SrHg2O2Cl2 (P21/c) / DFT-r2SCAN / mean phonon frequency (Sr) 116 cm-1 / mean phonon frequency (Hg) 89 cm-1 / mean phonon frequency (O) 400 cm-1 / mean phonon frequency (Cl) 140 cm-1
herbertsmithite (Cu3Zn(OH)6Cl2) / DFT-r2SCAN / mean phonon frequency (Cu) 194 cm-1 / mean phonon frequency (Zn) 166 cm-1 / mean phonon frequency (O) 454 cm-1 / mean phonon frequency (H) 1658 cm-1 / mean phonon frequency (Cl) 146 cm-1
Pt2Ga3 (P-3m1) / DFT-r2SCAN / mean phonon frequency (Pt) 95 cm-1 / mean phonon frequency (Ga) 155 cm-1
Nb3S4 (P63/m) / DFT-r2SCAN / mean phonon frequency (Nb) 181 cm-1 / mean phonon frequency (S) 296 cm-1
Mg2FeTeO6 (P1) / r²SCAN+U / mean phonon frequency (Mg) 326 cm-1 / mean phonon frequency (Fe) 199 cm-1 / mean phonon frequency (Te) 261 cm-1 / mean phonon frequency (O) 462 cm-1
Ca4P2Te (I-42d) / r²SCAN+rVV10 / mean phonon frequency (Ca) 170 cm-1 / mean phonon frequency (P) 208 cm-1 / mean phonon frequency (Te) 103 cm-1
YGe (Pnma) / DFT-r2SCAN / mean phonon frequency (Y) 146 cm-1 / mean phonon frequency (Ge) 151 cm-1
ZnMnInS4 (Imma) / DFT-r2SCAN / mean phonon frequency (Zn) 136 cm-1 / mean phonon frequency (Mn) 180 cm-1 / mean phonon frequency (In) 119 cm-1 / mean phonon frequency (S) 236 cm-1
Sr2AuAs (Fm-3m) / r²SCAN+rVV10 / mean phonon frequency (Sr) 106 cm-1 / mean phonon frequency (Au) 49 cm-1 / mean phonon frequency (As) 114 cm-1
SrMn2F6 (P-31m) / r²SCAN+U / mean phonon frequency (Sr) 135 cm-1 / mean phonon frequency (Mn) 205 cm-1 / mean phonon frequency (F) 250 cm-1
BaMgMnTe3 (Cmcm) / r²SCAN+rVV10 / mean phonon frequency (Ba) 75 cm-1 / mean phonon frequency (Mg) 161 cm-1 / mean phonon frequency (Mn) 160 cm-1 / mean phonon frequency (Te) 92 cm-1
Ag2O(SO4) (C2/m) / DFT-r2SCAN / mean phonon frequency 400 cm-1 / Debye temperature of the mean phonon frequency 767 K / widest phonon gap 296 cm-1 / zero point energy 74.3 meV/atom / isochoric specific heat at 298 K 0.440 J/(g K)
CaY2Te4 (Imma) / r²SCAN+rVV10 / mean phonon frequency (Ca) 162 cm-1 / mean phonon frequency (Y) 131 cm-1 / mean phonon frequency (Te) 98 cm-1
ZrTeSeS (P21/m) / r²SCAN+rVV10 / mean phonon frequency (Zr) 166 cm-1 / mean phonon frequency (Te) 104 cm-1 / mean phonon frequency (Se) 146 cm-1 / mean phonon frequency (S) 249 cm-1
ScCo2Si2 (I4/mmm) / DFT-r2SCAN / mean phonon frequency (Sc) 185 cm-1 / mean phonon frequency (Co) 251 cm-1 / mean phonon frequency (Si) 366 cm-1
CuS2 (Pnnm) / DFT-r2SCAN / mean phonon frequency (Cu) 117 cm-1 / mean phonon frequency (S) 252 cm-1
TlSn2Cl5 (I4/mcm) / r²SCAN+rVV10 / mean phonon frequency (Tl) 38 cm-1 / mean phonon frequency (Sn) 80 cm-1 / mean phonon frequency (Cl) 137 cm-1
BaAl4S7 (Pmn21) / DFT-r2SCAN / mean phonon frequency (Ba) 50 cm-1 / mean phonon frequency (Al) 335 cm-1 / mean phonon frequency (S) 250 cm-1
NiC6N2H4Br2 (Pmc21) / r²SCAN+rVV10 / mean phonon frequency (Ni) 187 cm-1 / mean phonon frequency (C) 849 cm-1 / mean phonon frequency (N) 677 cm-1 / mean phonon frequency (H) 1667 cm-1 / mean phonon frequency (Br) 106 cm-1
Na5AgGe2S7 (C2/c) / DFT-r2SCAN / mean phonon frequency (Na) 138 cm-1 / mean phonon frequency (Ag) 59 cm-1 / mean phonon frequency (Ge) 211 cm-1 / mean phonon frequency (S) 222 cm-1
Ga5P3Se2S (Pmm2) / DFT-r2SCAN / mean phonon frequency (Ga) 179 cm-1 / mean phonon frequency (P) 321 cm-1 / mean phonon frequency (Se) 156 cm-1 / mean phonon frequency (S) 240 cm-1
Mg3Ga2Se6 (R3) / r²SCAN+rVV10 / mean phonon frequency (Mg) 256 cm-1 / mean phonon frequency (Ga) 172 cm-1 / mean phonon frequency (Se) 141 cm-1
BaSr2Ca2F10 (I4/mmm) / DFT-r2SCAN / mean phonon frequency (Ba) 119 cm-1 / mean phonon frequency (Sr) 153 cm-1 / mean phonon frequency (Ca) 202 cm-1 / mean phonon frequency (F) 249 cm-1
Mg2SnSiN4 (I-42m) / DFT-r2SCAN / mean phonon frequency (Mg) 352 cm-1 / mean phonon frequency (Sn) 187 cm-1 / mean phonon frequency (Si) 501 cm-1 / mean phonon frequency (N) 575 cm-1